Simulation summary

## RbBa2GeO4F [I4/mcm]
G0W0 with spin-orbit coupling results
theoretical band gap: 6.57 eV

## IrRh2Te3(20-23) slab [P6_3/mmc, hexagonal]
r2SCAN+rVV10 results
surface energy: 0.70 J/m²

## Na2Zn4W4SiO16F6 [C2/m]
r2SCANh, of the electrons alone, at long wavelengths results
refractive index: 1.872
birefringence: 0.270

## GeS2 [P42/nmc]
r2SCAN+rVV10 results
remark: without LO-TO splitting
highest zone-center phonon: 463 cm⁻¹

## Ge4TeSe3 [R3m, rhombohedral]
HSE results
theoretical least direct gap: 0.37 eV

## CaNiCo2O6 [P-31m]
r2SCAN+rVV10 results
shear modulus: 70 GPa
Young's modulus: 178 GPa

## NiFeV2Ge2 [P-4m2, tetragonal]
r²SCAN results
shear modulus: 92 GPa
Young's modulus: 237 GPa

## Y2Cu3Zn8Al6 [R-3m]
r²SCAN results
volume: 15.5 Å³ per atom

## ZnSc2B6 [Pbam, orthorhombic]
r²SCAN results
density: 4.23 g/cm³
energy above competing phases: 30 meV/atom
cohesive energy: 5.76 eV/atom
states at Fermi level: 0.19 per eV per atom

## CuSrPF [P4/nmm, tetragonal]
r²SCAN results
formation energy: -1.98 eV per atom

## Pr2O2Se [P-3m1, trigonal]
r2SCAN+rVV10 results
density: 6.54 g/cm³
energy above competing phases: -119 meV/atom
measured: density = 6.65 g/cm³ (hexagonal)

## GaZnPS [Pmm2, orthorhombic]
HSE results
theoretical least direct gap: 1.85 eV
theoretical band gap with spin-orbit coupling: 1.73 eV

## B17O21N3 [C2]
HSE results
magnetic moment: 0.00 μB per atom

## Bi3LuSr3 [P2_13, cubic], temperature: 600, bands: hse06, carriers: holes, doping: 19
strained cells' levels (r2SCAN, without spin-orbit coupling) results
holes' deformation potential: 0.6 eV

## Re2TaCoO5 [Pm, monoclinic]
r2SCAN+U results
density: 11.36 g/cm³
energy above competing phases: 490 meV/atom
states at Fermi level: 0.29 per eV per atom

## Cu(BF4)F [P21/c]
r²SCAN results
bulk modulus: 16 GPa

## BaAg4Cd [Cmmm], (221) surface
GGA-PBEsol results
surface energy: 0.76 J/m²

## Zn4Au3Rb3 [P-3m1, trigonal]
r²SCAN results
magnetic moment: 0.00 μB per atom

## NbTi2Te6 [P-31m, trigonal], spin-orbit: if heavy
Eliashberg theory (on r2SCAN's linear response, with PBEsol's spin-orbit correction) results
coherence length without defects: 141 nm
spread of the superconducting gap over the Fermi surface in r2SCAN, with any correction for spin-orbit coupling: 65 %
product of λ and the phonons' mean square energy in r2SCAN, with any correction for spin-orbit coupling: 109 meV²

## TlGeO3(221) slab [Pm-3m, cubic]
r2SCAN+rVV10 results
surface energy: 0.71 J/m²

## MgZn2Se2S [P3m1], bands: hse06, direction: fastest, kelvin: 300, field: 100, length: 50, mass: 0.1
ensemble Monte Carlo (on r2SCAN's valleys corrected by HSE06, with an input set by hand) results
remark: with an input chosen by hand
mean velocity of electrons over their first 50 nm at 100 kV/cm: 3.75 10⁷ cm/s
electron mobility along the field by Monte Carlo: 1000 cm²/(V s)

## NbKS2 [P6_3/mmc, hexagonal]
G0W0@r2SCAN results
complexity factor of the electrons by G0W0: 8.3
electron mass by G0W0, in the lightest direction: 0.58 mₑ
electron mass by G0W0, in the heaviest direction: 1.17 mₑ
assured complexity factor of the electrons by G0W0: 8
assured density-of-states mass of the electrons by G0W0: 3.29 mₑ

## Al3Re4(107) slab [I4/mmm, tetragonal]
r²SCAN results
work function: 4.71 eV

## Zr6AlCaN8 [P3m1, trigonal]
r²SCAN results
shear modulus: 143 GPa
Young's modulus: 354 GPa